{"formula": "Cs2Ce2YS6", "sg": "C2/m, #12", "xc": "r2SCAN+rVV10", "saturation magnetic polarisation Js [T]": 0.033, "spin polarization ratio at the Fermi level [%]": 100}
{"formula": "Cs5Au2OI", "sg": "Immm, #71", "xc": "hybrid DFT (HSE06)", "calculated smallest direct band-gap energy Eg,dir [eV]": 2.00, "calculated electronic band gap Eg with SOC included [eV]": 1.94, "calculated smallest direct gap including spin–orbit coupling (SOC) [eV]": 1.94}
{"formula": "Y3Mg3PdPtCu", "sg": "P-6, #174", "xc": "DFT (r2SCAN)", "mean Bader charge on yttrium atoms [e]": 1.58, "mean Bader charge on magnesium atoms [e]": 1.31, "mean Bader charge on palladium atoms [e]": -2.60, "mean Bader charge on platinum atoms [e]": -3.04, "mean Bader charge on copper atoms [e]": -3.04}
{"formula": "PaNbVO6", "sg": "P-31c, #163", "xc": "r2SCAN+U", "mean Bader basin volume V_Bader of Pa [Å³]": 15.7, "mean Bader basin volume V_Bader of Nb [Å³]": 9.1, "mean Bader basin volume V_Bader of V [Å³]": 9.2, "mean Bader basin volume V_Bader of O [Å³]": 12.7}